First-principles data

According to rev-vdW-DF2, the surface reaction CH3N(CH)CHCH(O)N(CH3)CH3_ads → CH3N(C)CHCH(O)N(CH3)CH3_ads + H_ads on single-crystal Co(0001) has a C–H distance in the transition state, breaking bond of 1.62 Å, a magnitude of the TS imaginary frequency with the slab atoms held fixed of 767 cm-1, a net QTAIM charge on the adsorbate in the transition state of -1.13 e and an E_ZPE(TS) − E_ZPE(IS) of -0.13 eV.